{"formula": "InSbTe₂", "sg": "R3̄m", "case": "(101̄0) surface, thickness t = 6.4 Å", "xc": "HISS", "IP [eV]": 5.05}
{"formula": "KCaBrI2", "sg": "P21/m", "case": "(010) surface, 9.1 Å film", "xc": "r²SCAN", "IP [eV]": 6.36}
{"formula": "Zn2GaPN4", "sg": "I-4", "case": "(100) surface, 11.1 Å film", "xc": "LDA", "IP [eV]": 6.54}
{"formula": "BaNb₂O₆", "sg": "Pbam", "case": "(100) surface, thickness t = 12.1 Å", "xc": "r²SCAN", "IP [eV]": 6.12}
{"formula": "xenotime-type ScAsO₄", "case": "(110) surface, thickness t = 9.5 Å", "xc": "WC", "IP [eV]": 7.85}
{"formula": "GdCuO₂", "case": "(112̄0) slab, ~7 Å thick, indexed on the ordered crystal's axes, outermost Gd replaced by La", "xc": "HSE", "IP [eV]": 4.04}
{"formula": "CaMgF₄", "case": "(001) slab, ~8 Å thick, indexed on the ordered crystal's axes, outermost F replaced by Br", "xc": "HSE", "IP [eV]": 7.90}
{"formula": "scheelite-type RbO₄I", "case": "(001) surface, thickness t = 9.7 Å", "xc": "HSEsol", "IP [eV]": 9.04}
{"formula": "BaAgBiSe₃", "sg": "P2₁/m", "case": "(010) surface, thickness t = 4.3 Å", "xc": "GGA-PBEsol", "IP [eV]": 4.78}
{"formula": "K2CdGeSe4", "case": "(100) film, about 8 Å thick (on the ordered crystal's own axes), with S for the outermost Se", "xc": "GGA-PBEsol", "IP [eV]": 5.59}
{"formula": "SnGeSb₄Te₈", "sg": "C2/m", "case": "isolated sheet, 1-layer slab", "xc": "r²SCAN", "IP [eV]": 4.78}
{"formula": "KNa2P", "sg": "Fm-3m", "case": "(110) surface, 10.1 Å film", "xc": "LDA", "IP [eV]": 2.21}
{"formula": "MgHg₂Te₃", "sg": "Imm2", "case": "(010) surface, thickness t = 20.6 Å", "xc": "GGA-PBEsol", "IP [eV]": 5.26}
{"formula": "PbZnTe2", "case": "neutral Te vacancy (next to 3 Pb) in a sheet, 36-atom cell", "xc": "GGA-PBEsol", "remark": "doubtful", "IP [eV]": 5.06}
{"formula": "CaAg2S2", "sg": "P-3m1", "case": "(11-20) surface, 8.3 Å film", "xc": "LDA", "IP [eV]": 4.98}
{"formula": "Cu₂TeSe₃", "sg": "Cc", "case": "(010) surface, thickness t = 5.7 Å", "xc": "TM", "IP [eV]": 4.80}
{"formula": "LiBa2CuP2", "sg": "P-6m2", "case": "(11-20) surface, 10.7 Å film", "xc": "LDA", "IP [eV]": 3.28}
{"formula": "Ti2Te3", "sg": "C2/m", "case": "(100) surface, 18.0 Å film", "xc": "HISS", "IP [eV]": 4.80}
{"formula": "Cu₂FeAlO₄", "sg": "P3̄m1", "case": "(112̄0) surface, thickness t = 5.6 Å", "xc": "HSE", "IP [eV]": 5.43}
{"formula": "RaAgPoF", "sg": "P4/nmm", "case": "(100) surface, thickness t = 4.7 Å", "xc": "GGA-PBEsol", "IP [eV]": 3.63}
{"formula": "AsS₂", "sg": "C2", "case": "isolated sheet, 3L", "xc": "r²SCAN+D3(BJ)", "IP [eV]": 5.74}
{"formula": "Pb₂Cd₂SnSe₅", "sg": "R3̄m", "case": "(112̄0) surface, thickness t = 4.2 Å", "xc": "r²SCAN", "IP [eV]": 5.15}
{"formula": "CaTlSbCl6", "sg": "P312", "case": "(11-20) surface, 3.5 Å film", "xc": "mBEEF", "IP [eV]": 7.12}
{"formula": "quartz-type GeO₂", "case": "(101̄1) surface, thickness t = 6.9 Å", "xc": "HISS", "IP [eV]": 9.56}